{"formula": "a-TiSi₂O₆", "case": "one HCl molecule, at one cell's bottleneck, in a ring of 1 Ti, 7 Si and 8 O atoms, centred 1.76 Å from the nearest atom of the undisturbed glass, closest contact H to O 1.69 Å", "xc": "PBE0-D3(BJ) on r²SCAN+rVV10 geometries", "remark": "not checked against measurements; a learned potential made the glass; bonds of the glass change; for the intact gas, which may also react with the glass; counted from a lower form of the glass", "permeation barrier (highest point on the lowest-barrier path through the glass, relative to the free gas) [eV]": 2.29, "diffusion activation energy E_D (maximum along the most favourable pathway through the glass, measured from the most stable site) [eV]": 2.50}
{"formula": "H-decorated O vacancy near the interface of amorphous SiO₂ on amorphous InGaZnO₄", "case": "depth in a-SiO₂ = 5.6 Å, relative to interface 2", "xc": "hybrid DFT (HSE06)", "remark": "one site in one model; a metastable level; the passivant doesn't stay bonded at the defect; its depth differs with its charge; this method missed its lab check", "defect level (+3/+2) above E_V of a-InGaZnO₄ [eV]": 2.20, "defect level (+2/+1) above E_V of a-InGaZnO₄ [eV]": 1.60}
{"formula": "amorphous Ga₂O₃", "case": "Ga atom (bonded to 4 O; to 5 O without the defect; 3.28 Å from the defect) at an O vacancy holding two H (charge +2; as one H on metal and a hydroxyl; the missing O was bonded to 3 Ga; nearest metals Ga at 1.8 Å, Ga at 1.8 Å, Ga at 2.3 Å, Ga at 2.9 Å and Ga at 3.3 Å)", "xc": "DFT (r2SCAN)", "remark": "such values missed their lab check; a learned potential made the glass", "⁷¹Ga quadrupolar coupling constant C_Q [MHz]": -21.1, "η_Q": 0.15}
{"formula": "monoclinic HfO2", "sg": "P21/c", "case": "S on O's site next to W on Hf's site, charge +1, spin 1/2, on the O site with 4 Hf at a mean 2.20 Å, about C1 symmetry", "xc": "r²SCAN on HSE06 geometries", "total spin-up minus spin-down population of the Hf atoms [electrons]": 0.06, "total spin-up minus spin-down population of the O atoms [electrons]": 0.19, "total spin-up minus spin-down population of the S atoms [electrons]": 0.04, "total spin-up minus spin-down population of the W atoms [electrons]": 0.72}
{"formula": "orthorhombic antimony selenide", "case": "Cuᵢ", "xc": "DD-RSH-CAM", "remark": "this charge state isn't settled", "closest copper–selenium distance, charge state +3 [angstrom]": 2.40, "closest copper–selenium distance, charge state +1 [angstrom]": 2.41, "closest copper–selenium distance, charge state -1 [angstrom]": 2.36}
{"formula": "ordered Hf₀.₅Zr₀.₅O₂", "sg": "Pc, no. 7", "case": "Oᵢ, spin magnetic moments of 0 and 1 μB in charge states +2 and +1, respectively, metastable in charge state +2", "xc": "HISS", "remark": "a lower electronic state was found; one charge is never the lowest (negative U); one vibration describes it poorly; such values missed their lab check", "Huang–Rhys S of the final charge state +2 after a vertical transition at the geometry of charge state +1": 31, "effective vibrational energy ħΩ of the charge +2 state along the +2/+1 configuration coordinate [meV]": 69, "Huang–Rhys S of the final charge state +1 after a vertical transition at the geometry of charge state +2": 150, "effective vibrational energy ħΩ of the charge +1 state along the +2/+1 configuration coordinate [meV]": 31}
{"formula": "a shorted capacitor of polar (Pca21) ZrO2 (111) between Ru(0001) electrodes", "case": "6 cation planes thick, hcp Ru strained to fit the film, abrupt single-domain model, polarization counted from cubic fluorite, with 1 O removed for each outermost cation at its top interface, polarized away from the top interface", "xc": "LDA on r²SCAN+rVV10 geometries", "remark": "the same calculation in HSE06 missed its lab check", "Φ_n (P pointing away from the interface) [eV]": 1.14, "n-type SBH (polarization into the interface) [eV]": 1.49, "hole Schottky barrier height with polarization pointing away from the interface [eV]": 2.62, "hole Schottky barrier height with polarization pointing toward the interface [eV]": 2.27}
{"formula": "O-vacancy defect near the interface of an amorphous La₂O₃ film on amorphous SiO₂", "case": "d = 1.5 Å from interface 2 into a-SiO₂, first shell 1 La / 2 Si", "xc": "DFT (r2SCAN)", "remark": "one site in one model; includes a wider rearrangement of the stack; not converged with the cell's size; the same calculation in HSE06 missed its lab check", "U_eff (q = +1) [eV]": 0.42}
{"formula": "Al₂O₃/Si(001)", "case": "Al atom (bonded to 4 O at 1.72 to 1.95 Å; 3.6 Å from the defect's centre; 3.0 Å into the amorphous Al2O3 from the interface) at a Si dangling bond (backed by two Si and one O) (charge +1; 0.1 Å into the Si from the interface) in a stack", "xc": "r²SCAN ΔSCF on HSE06 geometries", "remark": "atoms' shifts narrowly missed their lab check; one small model of the interface; the frozen core made Al's shifts 12% off in test molecules", "change in the same atom's Al 2p binding energy on introducing the defect [eV]": 1.54}
{"formula": "AlN(10-10), with one NH2 on each top Al and one H on each top N", "case": "reaction N-H* + SiCl4 → N-SiCl3* + HCl (first ligand exchange), 0.93 nm² cell", "xc": "HSE06-D3(BJ)//r²SCAN+rVV10", "remark": "not checked against measurements", "adsorption energy before reaction (negative if bound) [eV]": -1.24, "energy change on going from the separated reactants to the separated products [eV]": -0.42, "energy of reaction from isolated reactants to adsorbed products, before any product desorbs [eV]": -0.89, "desorption energy of the gaseous product [eV]": 0.47}
{"formula": "ZnInGaO4", "sg": "R3m", "case": "W on Zn's site, ordered model, charge +4, no free-carrier scattering, 1e20 defects/cm³", "xc": "PBEsol (partly with r²SCAN force constants) + T-matrix and Boltzmann transport", "remark": "the same calculation in r2SCAN missed its lab check on dopants that give free carriers; the real, disordered material conducts heat much less well", "average phonon-defect scattering rate at 1.5 THz due to the mass difference only [ns⁻¹]": 4.4}
{"formula": "C (carbon)", "sg": "Fd-3m", "case": "manganese substitutional, charge +1, spin 1, about C3v symmetry, nucleus: C with 4 C at 1.51 to 1.55 Å, 2.56 Å from the atom with the most spin, mean of 12 alike", "xc": "PBEsol on HSE06 geometries", "isotropic HFCC for ¹³C [MHz]": 11.3, "dipolar ¹³C hyperfine coupling constant T (A∥ = a_iso + 2T) [MHz]": 1.80, "N↑ − N↓ in the atom's Voronoi cell [electrons]": 0.016}